Sc3Ge4 (Cmcm), wavelength: 633, thickness: 10 | DFT (PBEsol) | smallest principal plasma frequency ħω_p 2.65 eV | principal plasma energy ratio ħω_p,mid/ħω_p,max 0.90 | optical reflectivity at a wavelength of 633 nm 53 % | −ε1/ε2 at 633 nm 0.00 | L* 77 | CIELAB a* 1
Ba₄InSbO₈ (Cmmm, No. 65) | DFT (r2SCAN) | E_form -2.6 eV per atom